cubic boron monoarsenide (F-43m, #216), interstitial Li atom, in the q = +1 charge state / hybrid DFT (HSE06) / d_Li–B (4 nearest B) 2.11 angstrom / longitudinal force constant ΦL(Li–B) for the 4 B atoms nearest to Li 3.1 eV/Å² / d_Li–As (6 nearest As) 2.44 angstrom / longitudinal force constant ΦL(Li–As) for the 6 As atoms nearest to Li 2.8 eV/Å²
zincblende boron monophosphide, interstitial Li atom, in the q = +1 charge state / hybrid DFT (HSE06) / d_Li–B (4 nearest B) 2.01 angstrom / longitudinal force constant ΦL(Li–B) for the 4 B atoms nearest to Li 4.3 eV/Å² / d_Li–P (6 nearest P) 2.31 angstrom / longitudinal force constant ΦL(Li–P) for the 6 P atoms nearest to Li 3.3 eV/Å²